Calculated properties

Mg3BeSe4 (I-42m) by hybrid DFT (HSE06) → V/N 24 A^3/atom
CsRbMgGeTe4 (I-4, No. 82) by DD-r2SCANH with spin-orbit coupling → DD-r²SCANH direct–fundamental gap difference Eg,dir − Eg 0.33 eV
NiPd3O8(01-18) surface (R-3m, No. 166), nonmagnetic calculation by DFT (r2SCAN) (remark: may be polar) → surface energy 1.7 J/m2
GdYH2O2(201) surface (P-4m2, No. 115) by DFT (r2SCAN) → surface energy 1.0 J/m2
CaTa2O4 (Pbcm, No. 57), temperature: 300 by Boltzmann equation in r2SCAN → r²SCAN-calculated mean κph at 300 K 34.8 W m⁻¹ K⁻¹, smallest eigenvalue of the κL tensor at 300 K (r2SCAN-BTE) 11.03 W m⁻¹ K⁻¹, max/min LTC anisotropy at 300 K (DFT-r2SCAN + BTE) 4.27, mean relative spectral width of the phonon modes at 300 K from Boltzmann transport theory at the r²SCAN level 0.55 %, off-diagonal share of the lattice thermal conductivity at 300 K from r2SCAN Boltzmann transport 0.75 %
ScRe2B4 (Immm, No. 71) by Meep, on r2SCAN → contrast for dense lines and spaces on the mask 95.8 %, mask ΔBF between two pitches 5.9 nm
K2CuCdSiAs3 (Pm, No. 6) by an independent-particle absorption spectrum (r2SCAN, shifted to HSE06's gap) → calculated optical absorption edge minus bandgap 0.48 eV, birefringence at a wavelength of 589 nm 1.641, optical constant n at 589 nm 3.22
ReAl2Sn (P21/c, No. 14) by DFT (r2SCAN) → V/N 20 A^3/atom
FeNbO4 (C2/m, No. 12) by r2SCAN+U → maximum magnetic moment on an individual atom 3.93 μB, spontaneous magnetization 0.00 T, E(lowest non-FM order) − E(FM) -86 meV per magnetic atom
BaInGaS4 (I-4, No. 82) by hybrid DFT (HSE06) → magnetic moment 0.0 μ_B/atom
CuAlS2(211) surface (P-42c, No. 112) by DFT (r2SCAN) (remark: may be polar) → surface energy 0.8 J/m2
HfMoTe2S2 (P-3m1), temperature: 300, bands: hse06, doping: 20 by Boltzmann transport at a constant relaxation time (r2SCAN's bands fitted to HSE06's, with spin-orbit coupling) → S (n-type, 10²⁰ cm⁻³, 300 K, constant τ) -156 uV/K, transport effective mass of electrons for n = 10²⁰ cm⁻³ at 300 K 0.64 m0, Fermi surface complexity factor at 300 K for an electron concentration of 10²⁰ cm⁻³ 4.1, peak thermoelectric power factor (PF) for electrons at 300 K with a constant relaxation time of 10 fs 13.9 μW/(cm K²), peak thermoelectric power factor (PF) for electrons along the most favorable axis at 300 K with a constant relaxation time of 10 fs 20.9 μW/(cm K²), ratio of the maximum n-type power factor along the best axis to the worst-axis power factor at the same carrier concentration and 300 K 1000